DFT results

* NdAlO3 [R-3c]: r²SCAN formation energy -3.60 eV/atom [experimental value: formation enthalpy = -1794.1 kJ/mol (perovskite, 298 K)]
* V64ZnSi31C32 [P-6m2]: r²SCAN formation energy -0.58 eV/atom
* PbFe2(AsO4)2(OH)2 [Cc]: r²SCAN+U formation energy -1.51 eV/atom
* La32N31Te [Pm-3m]: r²SCAN formation energy -1.50 eV/atom
* chalcopyrite CuBSe2: HSE formation energy -0.24 eV/atom
* Ag3PS4 [Pmn21]: r²SCAN+rVV10 formation energy -0.25 eV/atom
* AgScSe2 [P-3m1]: r²SCAN+rVV10 formation energy -1.28 eV/atom
* hafnium germanide HfGe2 [Cmcm]: r²SCAN formation energy -0.49 eV/atom